We ran r2SCAN on reidite-type hafnium(IV) silicate (temp. 600 K) and found that its cutoff frequency for 50% of the phonon heat transport is 83 1/cm and its cutoff frequency for 90% of the phonon heat transport is 406 1/cm.

We ran r2SCAN on La$_2$NSeF (C2/m, no. 12) (temp. 600 K) and found that its cutoff frequency for 50% of the phonon heat transport is 47 1/cm and its cutoff frequency for 90% of the phonon heat transport is 178 1/cm.

We ran r2SCAN on BaSbO$_2$Cl (Cmcm, no. 63) (temp. 600 K) and found that its cutoff frequency for 50% of the phonon heat transport is 57 1/cm and its cutoff frequency for 90% of the phonon heat transport is 367 1/cm.

When BaGaAlTe4 (P4/nbm) (at 300 K) is calculated with r2SCAN+rVV10, the cutoff frequency for 50% of the phonon heat transport is 28 1/cm and the cutoff frequency for 90% of the phonon heat transport is 83 1/cm.